Computed values

zincblende GeSi in F-43m, tantalum at an interstitial site by hybrid DFT (HSE06) (remark: a lower state may be missing; spin-orbit coupling matters here, and is left out; less sure for a partly filled d or f shell; a charge may not be stable; this method missed its lab check) -> transition level ε(2+/1+) measured from the VBM 0.16 eV, transition level ε(2+/1+) measured down from the CBM 0.93 eV
nitrogen vacancy near the interface of silicon (001) with Si2N2O, 4.3 Å into the amorphous Si2N2O from interface 1, total charge +1, reaction: among the atoms of the N vacancy + H2, a step that breaks Si-Si and H-H and forms N-Si, Si-H, Si-H and Si-H by hybrid DFT (HSE06) (remark: one path at one site in one model; a more direct path may be much lower; the H2 is bound to the site; not checked against measurements) -> barrier for the forward reaction 0.10 eV, reverse activation energy 1.07 eV
an O vacancy in a stack of monoclinic ZrO2(010) between TiN(001) electrodes with 5.5 more O per nm², 2.0 Å from the electrode's outer plane at interface 1, at a site bonded to 1 Ti + 2 Zr, 9.2×10¹³ per cm² by DFT (r2SCAN) (remark: one site in one model; the defect moves or rebonds away from this site; includes another atom's leaving its site; not checked against measurements) -> defect formation energy, EF set by the metal electrode, μ from the total energy of the O2 molecule 1.66 eV, E(O in the electrode on an inner N site, that N displaced towards or into the interface) − E(O at this site) 0.80 eV, scavenging energy for moving this site's O into an existing N vacancy in the electrode (negative = favourable) -3.19 eV, energy cost of taking O from this site to the nearer interface (negative = energy gain) -0.27 eV
gaseous [CdH2]2 by PBE0-D3(BJ) -> r_min(Cd–H), centre to ligand 1.672 Å, longest Cd–H distance from central atom to ligand 1.740 Å, IAO atomic charge at the Cd centre 1.05 e, net Bader charge on the Cd center 0.67 e, through-space distance between the two central atoms 3.009 Å
Al2O3 film on the As-terminated In0.5Ga0.5As(001) substrate, As atom (bonded to 1 As at 2.52 Å, 1 Ga at 2.53 Å and 1 In at 2.63 Å; 1.0 Å into the In0.5Ga0.5As from the interface) in a stack by PBEsol ΔSCF on HSE06 geometries (remark: atoms' shifts narrowly missed their lab check; one small model of the interface; the alloy is an ordered stand-in) -> As 3d binding energy shift relative to the average inside the In0.5Ga0.5As layer 0.22 eV, ΔEB(As 3d, initial state) relative to the In0.5Ga0.5As interior mean 0.22 eV, final-state contribution to the As 3d core-level shift relative to the mean line inside the In0.5Ga0.5As 0.00 eV
ZrCp(NMe2)3 adsorbed on bare Ti(0001), intact molecule, surface coverage 0.84 nm^-2 by r2SCAN+rVV10 (remark: the slab's magnetism is unchecked; the slab's magnetism is probably much exaggerated; at best metastable, as a reacted form is lower in r2SCAN+rVV10; some Bader basins are ill defined) -> net charge of the adsorbed species by Bader partitioning -2.18 e
silylation channel of the gas-phase CuCl + SiH4 reaction leading to Cu(SiH3) + HCl by ωB97M-V//ωB97X-D3(BJ) (remark: not checked against measurements) -> ΔH of reaction at 298 K 65.7 kJ mol⁻¹, ΔrG(100 °C, 1 bar) 62.1 kJ mol⁻¹, ΔrG(200 °C, 1 bar) 60.9 kJ mol⁻¹, ΔrG(300 °C, 1 bar) 59.5 kJ mol⁻¹, ΔrG(400 °C, 1 bar) 58.1 kJ mol⁻¹
SiO2 on Si0.75Ge0.25(110) biaxially strained to the Si lattice constant, Si atom (bonded to 3 Si at 2.33 to 2.37 Å; 2.3 Å from the defect's centre; 2.6 Å into the Si0.75Ge0.25 from the interface) at a Si vacancy (charge -2; 4.5 Å into the Si0.75Ge0.25 from the interface) in a stack by HSE06 ΔSCF (remark: atoms' shifts narrowly missed their lab check; one small model of the interface; the frozen core made Si's shifts 12% too large in test molecules) -> Si 2p core-level shift relative to the mean binding energy inside defect-free Si0.75Ge0.25 -1.52 eV